Calculated properties

With rev-vdW-DF2, we obtain for a thin film exposing the (100) face of gallium antimonide (roughly 11 Å in thickness, outermost Sb sites occupied by As) a density of states within about 0.2 eV of the Fermi level of 0.434 states/eV per atom.
Calculations on an isolated sheet of 2H-tantalum disulfide (number of layers: 4) with PBE+D3(BJ) yield a density of states within about 0.2 eV of the Fermi level of 0.736 states/eV per atom.
With PBEsol, we obtain for a (100) slab of FeB-type hafnium monosilicide (film 10.3 angstroms in thickness) a density of states within about 0.2 eV of the Fermi level of 0.546 states/eV per atom.
With LDA, we obtain for an isolated sheet of InSbTe3 (R3m) (number of layers: 2) (remark: doubtful) a density of states within about 0.2 eV of the Fermi level of 0.130 states/eV per atom.
Calculations on an isolated sheet of tin copper oxide SnCuO2 (P4mm) (number of layers: 3) with PBE+D3(BJ) (remark: doubtful) yield a density of states within about 0.2 eV of the Fermi level of 0.348 states/eV per atom.
Calculations on a (100) slab of cerium cobalt silicide CeCo2Si2 (I4/mmm) (film 5.8 angstroms in thickness) with r2SCAN (remark: doubtful) yield a density of states within about 0.2 eV of the Fermi level of 1.579 states/eV per atom.
With PBE, we obtain for a (100) slab of ruthenium nickel silicide RuNiSi4 (C2/m) (film 6.3 angstroms in thickness) a density of states within about 0.2 eV of the Fermi level of 0.491 states/eV per atom.
Calculations on a (110) slab of niobium monoxide (Pm-3m) (film 9.9 angstroms in thickness) with r2SCAN yield a density of states within about 0.2 eV of the Fermi level of 0.537 states/eV per atom.